Al2In2Ca in Imm2, no. 44
functional: DFT (PBEsol)
DOS near E_F (about ±0.2 eV): 0.306 states/eV per atom